Simulation summary

Crystal, Space group, System, Theory, Remark, Result, expt.
cubic Cr6NiPt, Pm-3, -, HSE06, -, density of states N(E) averaged over approximately E_F ± 0.2 eV 0.745 states/eV per atom, -
orthorhombic W2Co3Ag3, Amm2, -, LDA, -, density of states N(E) averaged over approximately E_F ± 0.2 eV 1.024 states/eV per atom, -
monoclinic TiPtNi2Si4, Pm, -, LAK, -, density of states N(E) averaged over approximately E_F ± 0.2 eV 0.495 states/eV per atom, -
AuCu3Sn4, P-3m1, -0.5% uniaxial strain along [11-20], PBEsol, -, density of states N(E) averaged over approximately E_F ± 0.2 eV 0.324 states/eV per atom; energy relative to the unstrained structure 0.078 meV atom⁻¹; tension-positive uniaxial stress -0.291 GPa, -
hexagonal CeZnPb, P6_3/mmc, -, r2SCAN, -, density of states N(E) averaged over approximately E_F ± 0.2 eV 1.540 states/eV per atom; spin polarization around the Fermi energy 53.82 %; maximum local spin moment 0.970 μB, -
orthorhombic MnPtCo4, Cmmm, -, r2SCAN, -, density of states N(E) averaged over approximately E_F ± 0.2 eV 0.683 states/eV per atom; spin polarization around the Fermi energy -50.32 %; maximum local spin moment 3.702 μB, -
orthorhombic Nb5Sb, Cmmm, -, r2SCAN, -, density of states N(E) averaged over approximately E_F ± 0.2 eV 0.768 states/eV per atom, -
tetragonal MoPt3Cu2, P4/mmm, -, r2SCAN-L, -, density of states N(E) averaged over approximately E_F ± 0.2 eV 0.616 states/eV per atom, -
monoclinic AlNi, C2/m, biaxially strained by -1.5% in the (001) plane, PBEsol, -, density of states N(E) averaged over approximately E_F ± 0.2 eV 0.382 states/eV per atom; energy relative to the unstrained structure 5.683 meV atom⁻¹; average in-plane stress (tensile positive) -4.741 GPa, -
monoclinic W2Hf2C3, C2/m, -, mBEEF, -, density of states N(E) averaged over approximately E_F ± 0.2 eV 0.394 states/eV per atom, -
W, Fd-3m, "+2.25% biaxial strain in the (001) plane, other dimensions held", PBEsol, -, density of states N(E) averaged over approximately E_F ± 0.2 eV 1.431 states/eV per atom; energy relative to the unstrained structure 29.19 meV atom⁻¹; average in-plane stress (tensile positive) 12.25 GPa, -
trigonal PtCu5In4, P3m1, -, WC, doubtful, density of states N(E) averaged over approximately E_F ± 0.2 eV 0.415 states/eV per atom, -
hexagonal Hf3PdCoPtAl3, P-6, -, LAK, -, density of states N(E) averaged over approximately E_F ± 0.2 eV 0.384 states/eV per atom, -
tetragonal MoMnNi2, I4/mmm, -, AM05, -, density of states N(E) averaged over approximately E_F ± 0.2 eV 0.845 states/eV per atom; avg. Fermi velocity v_F 3.024 10⁵ m/s; spin polarization around the Fermi energy -18.70 %; maximum local spin moment 1.895 μB, -
trigonal Ni2CuIn2, P3m1, -, LDA, -, density of states N(E) averaged over approximately E_F ± 0.2 eV 0.547 states/eV per atom, -
monoclinic VNbCN, C2/m, under an applied pressure of 6 GPa, PBEsol, -, density of states N(E) averaged over approximately E_F ± 0.2 eV 0.391 states/eV per atom, -
D022 TaPd3, -, biaxially strained by +0.5% in the (110) plane, MS-PBEl, -, density of states N(E) averaged over approximately E_F ± 0.2 eV 0.343 states/eV per atom; avg. Fermi velocity v_F 5.424 10⁵ m/s, -
orthorhombic Mg2CdSnSe4, Pmm2, lattice parameters set to Mg2PbSnSe4 values, PBEsol, -, density of states N(E) averaged over approximately E_F ± 0.2 eV 0.090 states/eV per atom, -
tetragonal sulfur, I4/mmm, -, HSE06+D3(BJ), -, density of states N(E) averaged over approximately E_F ± 0.2 eV 0.244 states/eV per atom; avg. Fermi velocity v_F 11.53 10⁵ m/s; G_Hill 13.53 GPa; Hill Young's modulus E_H 34.66 GPa; elastic stiffness c11 121.2 GPa; elastic stiffness c12 -0.11 GPa, "S (Fddd): Young's modulus = 19.5 GPa; S (amorphous, glassy): shear modulus = 2.1 GPa (273 K)"
monoclinic La2Cr2C3, C2/m, lattice parameters set to La2Mo2C3 values, PBEsol, -, density of states N(E) averaged over approximately E_F ± 0.2 eV 0.849 states/eV per atom, -
AgZn5, P-62m, -, HSE12s, -, density of states N(E) averaged over approximately E_F ± 0.2 eV 0.143 states/eV per atom, -
cubic CrCo2Sn, Fm-3m, -, vdW-DF-cx, -, density of states N(E) averaged over approximately E_F ± 0.2 eV 0.656 states/eV per atom; avg. Fermi velocity v_F 1.777 10⁵ m/s; spin polarization around the Fermi energy 93.65 %; maximum local spin moment 2.191 μB, -
orthorhombic Co2RhNi2Al5, Amm2, -, PBEsol, -, density of states N(E) averaged over approximately E_F ± 0.2 eV 0.523 states/eV per atom, -
cubic Rh7Zn, Fm-3m, -, PBEsol, -, density of states N(E) averaged over approximately E_F ± 0.2 eV 0.989 states/eV per atom; G_Hill 143.5 GPa; Hill Young's modulus E_H 365.9 GPa; elastic stiffness c11 400.0 GPa; elastic stiffness c12 205.8 GPa; elastic stiffness c44 186.5 GPa, -